Formula	Space group	System	Functional	Remark	Result
fluorinated monoclinic HfO2(-111), with 18.3 F per nm²	-	surface F atom (bonded to 2 Hf; 0.3 Å below the adsorbate-free surface's top heavy atom; one of 3 alike) beside intact adsorbed Ta(NMe2)5, coverage 0.76 per nm²	r²SCAN on r²SCAN+rVV10 geometries	the surface is metastable, as it has a lower form; a bond of the surface opens	initial-state Bader charge of F (no core hole) -0.74 e; Bader atomic charge q(F) in the core-hole final state, hole charge counted -0.01 e; CLS_max − CLS_min for F 1s over like atoms (initial state) 0.12 eV
magnesium zinc selenide MgZnSe2	P-4m2, no. 115	chlorine at an interstitial site, ordered alloy	r²SCAN+rVV10 with HSE06 band edges + a polaron self-interaction correction	a lower state may be missing; a charge may not be stable; the host's gap may be too narrow	acceptor ionization energy (0/−) 1.58 eV; E_CBM - E(0/−) 1.37 eV
W54Si36C10 as a non-crystalline solid	-	melt-quench model	GGA-PBEsol	a learned potential made the glass	dens. 13.2 g/cm3
surface reaction OCHC(C)CHO_ads → CCCHO_ads + HCO_ads over Ir(100)	-	-	rev-vdW-DF2	not checked against measurements	reaction energy for separately adsorbed reactants and products -0.12 eV
diffusion of the pair of substitutional Cu and a vacancy on Si sites along the (112)[1-10] symmetric tilt grain boundary in C11b MoSi2	-	-	GGA-PBEsol	not checked against measurements	migration barrier along [1-10] 1.62 eV; migration barrier along [11-1] 2.18 eV; minimum migration barrier over directions, relative to the bulk value 1.10 eV; migration barrier in the easiest direction minus the bulk's, plus the segregation energy -1.11 eV
diamond-cubic Ge	Fd-3m	Pt on Ge's site, at the measured lattice, charge 0	r²SCAN	such values missed their lab check; the ground state's spin is unsure; one k-point can split like atoms by about 0.3 eV	initial-state Ge 2p core-level binding-energy shift relative to the perfect crystal (single atom 2.4 Å from the defect center, lower value of the 2 inequivalent sites at that distance) -0.72 eV; initial-state Ge 2p core-level binding energy shift relative to the pristine crystal, averaged over 3 atoms at 2.4 Å from the defect center (higher value of 2 inequivalent site types at that distance) -0.02 eV; germanium 2p initial-state chemical shift in binding energy, referenced to the perfect lattice and averaged over the 3 atoms in the lower-valued of 2 distinct sets lying 3.9 Å from the centre of the defect -0.17 eV; initial-state Ge 2p core-level binding energy shift relative to the pristine crystal, averaged over 6 atoms at 3.9 Å from the defect center (higher value of 2 inequivalent site types at that distance) 0.03 eV; mean initial-state Ge 2p binding energy shift of 3 atoms at 4.2 Å from the defect centre, relative to the pristine crystal -0.18 eV; Ge 2p E_B(defective) − E_B(pristine) in the initial-state picture for an atom 4.9 Å from the defect centre -0.07 eV
SiClN(CH3)2* → SiN(CH3)2* + Cl* on Si-terminated HfSi(210) (b < c < a)	-	-	r²SCAN+rVV10//rev-vdW-DF2	not checked against measurements	reaction energy for separately adsorbed reactants and products -0.26 eV
amorphous 1:2:1 indium-gallium-zinc oxide	-	O atom (bonded to 2 Ga and 1 Zn; 3.36 Å from the defect) at an O vacancy (charge +2; the missing O was bonded to 1 In, 1 Ga and 1 Zn; nearest metals Zn at 2.5 Å, In at 2.8 Å, Ga at 2.9 Å, Ga at 3.2 Å and Zn at 3.3 Å)	r²SCAN	such values missed their lab check; a learned potential made the glass	NQCC C_Q for ¹⁷O 4.49 MHz; EFG tensor asymmetry 0.62
zinc-blende GaSb	F-43m	O on Sb's site, charge +1, C3v symmetry	r²SCAN	-	mean O–Ga distance over 3 neighbors of the defect O atom in a 64-site cell with one k-point 2.026 angstrom; total magnetic moment (spin contribution) 0 Bohr magnetons
bare, unpassivated (100) TiN	-	N atom (in C6H14N; bonded to 2 C, and to Ti of the surface) of the adsorbed product of the step SiH3* → SiH2* + H* (earlier: SiH3(NiPr2) dissociates at its bond to NiPr2), surface coverage 0.86 nm⁻²	PBEsol ΔSCF on r²SCAN+rVV10 geometries	not checked against measurements; the product may have lower forms	ΔBE(N 1s) vs. N bonded to 2 C and Si in SiH3(NiPr2)(g) (adsorbate-free surface work function added) -3.18 eV
β-PbF2 (111) facet	-	ligand transfer F* + SiHCl(CH3)2 → Cl* + SiHF(CH3)2, which hands Cl to a top Pb atom (originally bonded to 7 F), 1.35 nm² surface cell	r²SCAN+rVV10	may include a rearrangement of the surface; other bonds change too	d_Cl-Pb (new bond, product) 3.05 angstrom
a-InGaZnO4 cooled at a rate of 3 × 10¹² K/s	-	Zn atom (bonded to 5 O; 3.29 Å from the defect) at an O vacancy with one H 2.4 Å away (charge -1; as H on metal; the missing O was bonded to 2 Ga and 1 Zn; the metals nearest to the vacant site are Zn at 1.4 Å, Ga at 1.4 Å, Ga at 2.0 Å, Zn at 3.4 Å and Zn at 3.7 Å)	HSE06 on r²SCAN geometries	such values missed their lab check; a learned potential made the glass; it may ionize in a larger cell; metals trap two of the electrons, and in HSE06 such forms are almost never as stable as charge +1	nuclear quadrupole coupling constant C_Q of ⁶⁷Zn -34.5 MHz
heavily Sn-doped diamond (Fd-3m, doping concentration 1.4 × 10²¹ cm⁻³, 0.781% of C lattice sites)	-	periodic neutral impurities, r2SCAN lattice of the undoped host, spin-orbit coupling neglected	LAK on r²SCAN geometries	not checked against measurements	dopant-induced energy shift of the lowest-lying state split from the valence-band edge -0.547 eV; spectral weight of the lowest sublevel of the split valence band edge 42 %; dopant-induced energy shift of the second-lowest-lying state split from the valence-band edge 0.471 eV; spectral weight w of the second-lowest-lying state split from the VB edge 55 %
free sheet of graphene	-	one impact of a neutral 25 eV Cl atom, incident along the normal, on a line that passes 1.10 Å from C at the top and 1.11 Å from C at the top, slab at 0 K, depths below the host's highest atom, negative above it	r²SCAN molecular dynamics	one trajectory, not a mean	distance between the projectile and the closest atom at time 0.8 fs 3.44 angstrom; distance between the projectile and the closest atom at time 6 fs 2.85 angstrom; distance between the projectile and the closest atom at time 11.3 fs 2.29 angstrom; distance between the projectile and the closest atom at time 17.7 fs 1.77 angstrom; distance between the projectile and the closest atom at time 23.3 fs 1.53 angstrom; distance between the projectile and the closest atom at time 26.9 fs 1.52 angstrom
B4 ZnO	-	potassium atom occupying a zinc lattice site, charge 0, spin 1/2, about Cs symmetry, nucleus: O with 3 Zn at 2.04 to 2.07 Å and 1 K at 2.39 Å, with the most spin	HSE	-	N_p↑ − N_p↓ in the atom's PAW sphere 0.677 electrons
S diffusion along the coincidence interface of Cu(111) with C-terminated 3C-SiC(-1-1-1)	-	surface cell ratio 13:9, misorientation 13.9°, ε1 = -1.4% and ε2 = -1.4% in SiC	r²SCAN	this method missed its lab check; an idealized interface	energy of the segregated solute minus that at its most stable site in bulk Cu -1.04 eV